- isolated F⁰–Cd⁰ atom pair, spin treatment: unrestricted, state: lowest found: scalar-relativistic Hartree-Fock (remark: unlike r2SCAN's) 2M_S at R = 0.2 Å 3, 2M_S at R = 0.35 Å 3
- isolated Rb⁰–Lu⁰ atom pair, spin treatment: unrestricted, state: lowest found: scalar-relativistic r²SCAN 2M_S at R = 2 Å 2, 2M_S at R = 2.2 Å 2, 2M_S at R = 2.4 Å 2, 2M_S at R = 2.6 Å 2, 2M_S at R = 2.8 Å 2, 2M_S at R = 3 Å 2
- isolated S⁰–Ag⁰ atom pair, spin treatment: unrestricted, state: lowest found: scalar-relativistic r²SCAN 2M_S at R = 0.6 Å 1, 2M_S at R = 0.7 Å 1, 2M_S at R = 0.8 Å 1, 2M_S at R = 0.9 Å 1, 2M_S at R = 1 Å 1, 2M_S at R = 1.1 Å 1
- an isolated pair of neutral Ne and Mn atoms, lowest electronic state found, spin-unrestricted: scalar-relativistic r²SCAN 2M_S at R = 0.125 Å 1, 2M_S at R = 0.15 Å 3, 2M_S at R = 0.2 Å 3, 2M_S at R = 0.25 Å 3, 2M_S at R = 0.3 Å 3, 2M_S at R = 0.35 Å 3